[PBEsol ΔSCF on r2SCAN+rVV10 geometries] hydroxylated monoclinic HfO2(001), with 7.6 bridging OH per nm², surface Hf atom (bonded to 6 O, and to F of the adsorbate; 1.0 Å below the adsorbate-free surface's top heavy atom; Hf-O 2.00 to 2.36 Å, Hf-adsorbate F 1.97 Å) beside reacted NF3 (split into NO (with O from the slab, on O) and 3 × F (on Hf)), coverage 0.95 per nm² (remark: its lab check passed, but had no case like this; other products may be lower; less sure for a transition metal in a compound): ΔBE(Hf 4f7/2) vs. the substrate peak = -0.11 eV